r²SCAN+rVV10 gives GaN with 8.33% cation-site Gd doping in the layered-hexagonal (h-BN-type) phase, layers held planar (epitaxial constraint: wurtzite-phase (0001), biaxial strain -2%, single quasirandom configuration, Ga44Gd4N48) an average Bader charge of Ga of 1.65 e, an average Bader charge of Gd of 1.95 e and an average Bader charge of N of -1.67 e.

scalar-relativistic r²SCAN predicts that an isolated system of one neutral helium atom and one neutral niobium atom (lowest-lying state found, rV(r)/(Z_1Z_2) in atomic units) (remark: not checked against measurements) has a V(r)/[Z₁Z₂e²/(4πε₀r)] at a separation of 0.07 Å of 0.578, a V(r)/[Z₁Z₂e²/(4πε₀r)] at a separation of 0.1 Å of 0.482, a V(r)/[Z₁Z₂e²/(4πε₀r)] at a separation of 0.125 Å of 0.418, a V(r)/[Z₁Z₂e²/(4πε₀r)] at a separation of 0.15 Å of 0.363, a V(r)/[Z₁Z₂e²/(4πε₀r)] at a separation of 0.2 Å of 0.282 and a V(r)/[Z₁Z₂e²/(4πε₀r)] at a separation of 0.25 Å of 0.227.

GGA-PBEsol predicts that the band of the Mo-Cl stretch of Cl bonded to Mo (mixed with the skeletal bend at Mo bonded to Cl, two O and Si; one mode per cell) at the reacting site after the step Si-H* + MoO2Cl2 → Si-MoO2Cl* + HCl on H/Si0.5Ge0.5(100)-(2×1) with two H per dimer (one on each atom) (cell covering 1.2 square nanometres) (remark: one random arrangement of the alloy; the product may have lower forms) has a mean internuclear distance r of the bonds taking part in the stretch of 2.258 Å.

RPBE-D3//r²SCAN+rVV10 gives AlMeCl2 adsorbed on hydroxylated anatase TiO2(001), with 4.7 terminal OH per nm² (adsorbed as the whole molecule, 0.78 per square nanometre) (remark: not checked against measurements; the real surface's reconstruction is left out; counts from the monomer, though the vapour can be largely dimers) an adsorption energy E_ads (negative = exothermic) of -1.66 eV.